Computed values

DFT-PBE predicts that NaKCl2 in P4/mmm, tetragonal has a mixing energy relative to NaCl and KCl in the Fm-3m structure of 46.84 meV/atom.